When the (001) surface of Rh2Pt [I4/mmm] (11.5 Å film) is calculated with r²SCAN+SOC, the calculated electronic band gap is 0.0 eV. When the (100) surface of Ti3Pd7 [C2/m] (6.9 Å film) is calculated with MEAM (force field), the E_surf is 2.6 J m⁻². We ran DFT (r2SCAN) on a neutral Ga vacancy (5-fold site) in La2Pt4ZnGa3 [P-4m2] (30-atom cell) and found that its mean outward displacement of first-shell atoms from the defect site is -0.066 Å and its maximum host-atom displacement Δr_max is 0.287 Å. We ran r²SCAN+D3(BJ) on a neutral calcium monovacancy in ZrCa6Se8 [Fm-3m] (30 atoms per supercell, pure elements as reference) (remark: doubtful: it includes the strain energy of another functional's geometry) and found that its defect formation enthalpy ΔH_f is 7.3 eV.